Simulation summary

Within r²SCAN, Ba$_2$Cu$_2$In [Immm] (remark: doubtful: two programs disagree under PBEsol) is found to have an average distance from each atom to its closest neighbor of 2.986 angstrom and a lattice constant c of 9.993 angstrom.